Calculated properties

[r2SCAN] LaPtGaSi (Cmcm): unscreened Drude plasma energy = 4.69 eV, unscreened plasma energy (minimum over polarisation directions) = 2.57 eV, energy of the lowest plasmon mode = 15.14 eV, localised surface plasmon Q factor (−ε_1/ε_2) for 633 nm light = 0.10, solar absorptance α_s (opaque) = 45 %, daylight transmittance of a 10 nm film = 32 %
[r2SCAN] BaAl₄O₇ (Pnma): electron effective mass = 0.43 m₀
[r2SCAN] TiCoNi₂ (I4/mmm): ρλ product along the least favorable axis = 15.6 ×10⁻¹⁶ Ω m², spin polarisation of the current = 16 %
[r2SCAN] C₁₆H₁₀Br₂F₄N₆O₂ (P1̄): band gap E_g neglecting spin-orbit coupling (r2SCAN) = 2.77 eV
[r2SCAN] alpha-Pr: real relative permittivity (n² − k²) at 633 nm = -8.6, imaginary relative permittivity (2nk) at 633 nm = 22
[r2SCAN] LiPaPN (P4/nmm): average volume of lithium atoms by Bader partitioning = 3.4 Å³, average volume of protactinium atoms by Bader partitioning = 17.7 Å³, average volume of phosphorus atoms by Bader partitioning = 30.9 Å³, average volume of nitrogen atoms by Bader partitioning = 11.0 Å³
[r2SCAN+U+rVV10 shifted to the HSE06 gap] Al2TiBr8 (C2/c): long-wavelength index of refraction = 1.83, optical permittivity ε_opt = 3.35, refractive index n (λ = 589 nm) = 1.87, long-wavelength birefringence = 0.036, double refraction for 589 nm light = 0.042, Abbe number V_d = 32
[r2SCAN] LiY(CO3)2 (C2/c): splitting of the top two valence bands = 0.18 eV
[r2SCAN] Hf3N2 (R3m): Im ε_inter at ħω = 0.5 eV = 59, Im ε_inter at ħω = 0.75 eV = 51, Im ε_inter at ħω = 1 eV = 37, Im ε_inter at ħω = 1.25 eV = 13, Im ε_inter at ħω = 1.5 eV = 13, Im ε_inter at ħω = 2 eV = 14
[r2SCAN+rVV10] C13H13OP (Pc): V/N = 9 Å³ per atom
[r2SCAN] Ir₂ZrGe (Cmcm): absorption cross section per particle volume (C_abs/V) for a small sphere immersed in water, 400 to 700 nm = 11 μm²/μm³, absorption cross section per particle volume (C_abs/V) for a small sphere immersed in water, 700 to 1350 nm = 4.6 μm²/μm³
[r2SCAN] Sc₂Ni₄Pd₂B (P4/mmm): EFG V_zz (Sc) = 0.42 ×10²¹ V/m², EFG asymmetry (Sc) = 0.00, magnitude of C_Q(Sc) = 2.25 MHz, highest pure quadrupole resonance frequency of scandium = 0.482 MHz, EFG V_zz (Pd) = -9.35 ×10²¹ V/m², EFG asymmetry (Pd) = 0.22